* cubic potassium hexabromostannate(IV) (Fm3̄m, cubic), under biaxial strain of +0.8% in the (001) plane: PBEsol (remark: doubtful) reciprocal of the direction-averaged inverse hole effective mass 1.030 m_0
* ordered GeSe₀.₅Te₀.₅, 2D form, biaxial strain ε∥ = +3%: r2SCAN+rVV10 reciprocal of the direction-averaged inverse hole effective mass 0.288 m_0, ΔE vs. the undeformed cell 12.65 meV atom⁻¹, mean normal membrane stress (tension positive) 2.938 N/m
* tricalcium diphosphide (Ca₃P₂) (P3̄m1, trigonal), -1% uniaxial deformation along [112̄0]: GLLB-SC reciprocal of the direction-averaged inverse hole effective mass 0.601 m_0
* PbZnSe2 (P3m1): LDA (remark: doubtful: the gap is so narrow that the bands may be inverted) reciprocal of the direction-averaged inverse hole effective mass 0.425 m_0
* theta-aluminum(III) oxide: WC reciprocal of the direction-averaged inverse hole effective mass 4.570 m_0
* α-beryllium dichloride, under biaxial strain of +2% in the (100) plane: LDA reciprocal of the direction-averaged inverse hole effective mass 2.440 m_0, ΔE vs. the undeformed cell 1.457 meV atom⁻¹, mean biaxial stress (tension positive) 0.948 GPa
* Li₄AgI₅ (I4/mmm, tetragonal): PBE reciprocal of the direction-averaged inverse hole effective mass 0.454 m_0
* BiAlO₃ (R3m, rhombohedral): LDA reciprocal of the direction-averaged inverse hole effective mass 1.408 m_0
* BiScSeTe₂ (R3m, rhombohedral): MS2 reciprocal of the direction-averaged inverse hole effective mass 0.148 m_0
* ordered BaTe₀.₂₅Se₀.₇₅ (Pm3̄m, cubic): LDA reciprocal of the direction-averaged inverse hole effective mass 0.370 m_0, modulus of rigidity (Hill average) 23.56 GPa, isotropic Young's modulus in the Voigt–Reuss–Hill (VRH) scheme 59.59 GPa, elastic stiffness coefficient c11 102.7 GPa, elastic stiffness coefficient c12 11.98 GPa
* ordered Mg₀.₅Zn₀.₅O (Cm, monoclinic), +1.5% uniaxial deformation along [010]: BLYP (remark: doubtful) reciprocal of the direction-averaged inverse hole effective mass 1.081 m_0
* CuAlCl4 (P2/m), -2.4% uniaxial strain along [100]: LDA (remark: doubtful) reciprocal of the direction-averaged inverse hole effective mass 4.101 m_0